Q: What does PBEsol give for rhombohedral Zn<sub>2</sub>Mg<sub>2</sub>Te<sub>3</sub>Se (space group R3m, #160)?
A: The hole effective mass (harmonic mean over directions) is 0.282 mₑ, the Hill-averaged shear modulus G<sub>H</sub> is 16.40 GPa, the E<sub>Hill</sub> is 43.71 GPa, the stiffness matrix element C11 is 67.63 GPa, the stiffness matrix element C12 is 30.60 GPa and the stiffness matrix element C13 is 29.01 GPa.

Task: estimate the r2SCAN result for Ga6P5N (space group P31m).
Answer: hole effective mass (harmonic mean over directions) 0.293 mₑ, Hill-averaged shear modulus G<sub>H</sub> 62.46 GPa, E<sub>Hill</sub> 154.7 GPa, highest zone-center phonon frequency of the computed cell 552.4 cm^-1, mixing energy relative to GaN and GaP in the P63mc structure 73.31 meV per atom and ν<sub>H</sub> 0.238

Task: estimate the LDA result for a two-dimensional (2D) nanosheet of orthorhombic tungsten molybdenum telluride WMoTe<sub>4</sub> (space group Pmma, #51) (2-layer slab) (remark: doubtful).
Answer: hole effective mass (harmonic mean over directions) 0.568 mₑ

Task: estimate the r2SCAN+D4 result for a two-dimensional (2D) nanosheet of monoclinic indium sulfide InS (space group C2/m, #12) (2-layer slab).
Answer: hole effective mass (harmonic mean over directions) 1.249 mₑ

Q: What does r2SCAN give for triclinic Al<sub>4</sub>GaAsSb<sub>4</sub> (space group P1, #1)?
A: The hole effective mass (harmonic mean over directions) is 0.277 mₑ.

Q: What does r2SCAN+D3(BJ) give for monoclinic Li<sub>2</sub>CO<sub>3</sub> (space group C2/m, #12) (remark: doubtful)?
A: The hole effective mass (harmonic mean over directions) is 2.572 mₑ.

Q: What does PBEsol+D3 give for orthorhombic Sb<sub>2</sub>S<sub>2</sub>BrI (space group Pmn2<sub>1</sub>, #31) (remark: doubtful)?
A: The hole effective mass (harmonic mean over directions) is 1.516 mₑ.

Q: What does r2SCAN give for monoclinic In<sub>2</sub>GaB<sub>3</sub>Al<sub>2</sub>P<sub>8</sub> (space group Pm, #6)?
A: The hole effective mass (harmonic mean over directions) is 0.289 mₑ and the mixing energy relative to InGa<sub>2</sub>AlP<sub>4</sub> and InB<sub>2</sub>AlP<sub>4</sub> in the Amm2 structure is 26.86 meV per atom.

Task: estimate the LDA result for a two-dimensional (2D) nanosheet of P-AuBr (2-layer slab) (remark: doubtful).
Answer: hole effective mass (harmonic mean over directions) 0.569 mₑ

Task: estimate the PBE result for YScInAlO6 (space group R3) (remark: doubtful).
Answer: hole effective mass (harmonic mean over directions) 1.687 mₑ

Task: estimate the LDA result for monoclinic In<sub>4</sub>Br<sub>3</sub>Cl (space group Cm, #8).
Answer: hole effective mass (harmonic mean over directions) 0.371 mₑ

Q: What does PBE give for rhombohedral indium bismuth gallium oxide InBi<sub>2</sub>GaO<sub>6</sub> (space group R3, #146)?
A: The hole effective mass (harmonic mean over directions) is 2.946 mₑ and the mixing energy relative to In<sub>3</sub>GaO<sub>6</sub> and Bi<sub>3</sub>GaO<sub>6</sub> in the R3 structure is -34.51 meV per atom.

Q: What does vdW-DF-cx give for HfZrTiGeO8 (space group P222) (remark: doubtful)?
A: The hole effective mass (harmonic mean over directions) is 2.466 mₑ.

Task: estimate the r2SCAN+rVV10 result for a sheet of WMoSe4 (space group Pmma) (1 layer).
Answer: hole effective mass (harmonic mean over directions) 0.506 mₑ

Q: What does LDA give for monoclinic indium aluminum gallium arsenide In<sub>2</sub>Al<sub>2</sub>GaAs<sub>5</sub> (space group C2, #5)?
A: The hole effective mass (harmonic mean over directions) is 0.119 mₑ and the mixing energy relative to In<sub>2</sub>Ga<sub>3</sub>As<sub>5</sub> and In<sub>2</sub>Al<sub>3</sub>As<sub>5</sub> in the C2 structure is 1.067 meV per atom.

Task: estimate the PBE result for monoclinic Nb<sub>2</sub>Ta<sub>2</sub>Li<sub>3</sub>NaO<sub>12</sub> (space group Cm, #8) (remark: doubtful).
Answer: hole effective mass (harmonic mean over directions) 3.735 mₑ

Task: estimate the PBE result for LaSc2GaO6 (space group R3).
Answer: hole effective mass (harmonic mean over directions) 1.782 mₑ

Q: What does PBE give for AlScGa2Se6 (space group R3)?
A: The hole effective mass (harmonic mean over directions) is 0.859 mₑ.

Q: What does PBE+D3 give for cubic SnMg<sub>4</sub>SiO<sub>8</sub> (space group F-43m, #216) (remark: doubtful)?
A: The hole effective mass (harmonic mean over directions) is 3.464 mₑ.

Q: What does PBEsol give for orthorhombic ZnMgSiO<sub>4</sub> (space group Imma, #74)?
A: The hole effective mass (harmonic mean over directions) is 1.119 mₑ.

Q: What does MS2 give for monoclinic gallium aluminum arsenide Ga<sub>2</sub>AlAs<sub>3</sub> (space group Cc, #9)?
A: The hole effective mass (harmonic mean over directions) is 0.212 mₑ.

Q: What does TPSS give for triclinic Zr<sub>2</sub>Br<sub>5</sub>Cl<sub>3</sub> (space group P1, #1) (remark: doubtful)?
A: The hole effective mass (harmonic mean over directions) is 1.631 mₑ.

Q: What does revPBE give for orthorhombic Hf<sub>4</sub>Cu<sub>2</sub>LiNaSe<sub>10</sub> (space group Amm2, #38) (remark: doubtful)?
A: The hole effective mass (harmonic mean over directions) is 0.395 mₑ.

Task: estimate the PBEsol+D3(BJ) result for monoclinic indium gallium aluminum phosphide In<sub>2</sub>Ga<sub>2</sub>AlP<sub>5</sub> (space group Cm, #8).
Answer: hole effective mass (harmonic mean over directions) 0.219 mₑ

Task: estimate the PBEsol result for Sc4In2GaAlN8 (space group Cm).
Answer: hole effective mass (harmonic mean over directions) 0.484 mₑ and mixing energy relative to Sc<sub>4</sub>In<sub>3</sub>AlN<sub>8</sub> and Sc<sub>4</sub>Ga<sub>3</sub>AlN<sub>8</sub> in the Cm structure 5.506 meV per atom

Task: estimate the PBEsol result for orthorhombic BiCu<sub>2</sub>SbS<sub>4</sub> (space group Pmn2<sub>1</sub>, #31).
Answer: hole effective mass (harmonic mean over directions) 2.769 mₑ and mixing energy relative to CuBiS<sub>2</sub> and CuSbS<sub>2</sub> in the Pnma structure 0.936 meV per atom

Task: estimate the PBEsol result for orthorhombic cesium yttrium mercury sulfide CsYHgS<sub>3</sub> (space group Cmcm, #63).
Answer: hole effective mass (harmonic mean over directions) 0.608 mₑ

Q: What does PBEsol give for GeSi5N8 (space group Pm)?
A: The hole effective mass (harmonic mean over directions) is 1.068 mₑ.

Q: What does revPBE give for rhombohedral Y<sub>2</sub>LaH<sub>6</sub>F<sub>3</sub> (space group R-3m, #166) (remark: doubtful)?
A: The hole effective mass (harmonic mean over directions) is 0.193 mₑ.

Q: What does LDA give for monoclinic indium aluminum gallium selenide In<sub>3</sub>AlGa<sub>2</sub>Se<sub>6</sub> (space group Cm, #8)?
A: The hole effective mass (harmonic mean over directions) is 0.279 mₑ.

Task: estimate the RPBE result for rhombohedral indium aluminum oxide InAlO<sub>3</sub> (space group R3c, #161) (remark: doubtful).
Answer: hole effective mass (harmonic mean over directions) 2.763 mₑ

Task: estimate the PBE+D3(BJ) result for monoclinic Mg<sub>2</sub>Br<sub>3</sub>Cl (space group Cm, #8) (remark: doubtful).
Answer: hole effective mass (harmonic mean over directions) 0.922 mₑ